Calculated properties

We ran HSE06 on C_O in β-Ga₂O₃ (charge +3, spin 1/2, on the O site with 3 Ga at a mean 1.91 Å, about C1 symmetry, nucleus: Ga with 3 O at 1.81 to 1.86 Å and 1 C at 2.01 Å, 2.01 Å from the atom with the most spin) (remark: this charge is never the stable one; the isotropic part lacks core polarization) and found that its ⁶⁹Ga isotropic hyperfine coupling is 54.0 MHz and its ⁶⁹Ga anisotropic hyperfine parameter b (A∥ = a + 2b) is 15.4 MHz. We ran DD-PBE0 on HSE06 geometries on B on Ga's site next to interstitial N in wurtzite GaN (space group P63mc) (charge +1, spin 1, about Cs symmetry, nucleus: Ga with 4 N at 1.96 to 2.03 Å, 3.37 Å from the atom with the most spin) (remark: the isotropic part lacks core polarization) and found that its ⁶⁹Ga isotropic hyperfine coupling is -11.3 MHz and its ⁶⁹Ga anisotropic hyperfine parameter b (A∥ = a + 2b) is 0.97 MHz. When Cr on Ga's site in InGaZnO4 (space group P2/m) (Ga and Zn ordered in rows, charge +1, spin 1, about Cs symmetry, nucleus: Ga with 4 O at 1.87 to 1.88 Å, 3.18 Å from the atom with the most spin) is calculated with HSE06 (remark: the isotropic part lacks core polarization), the ⁶⁹Ga isotropic hyperfine coupling is 18.5 MHz and the ⁶⁹Ga anisotropic hyperfine parameter b (A∥ = a + 2b) is 1.24 MHz.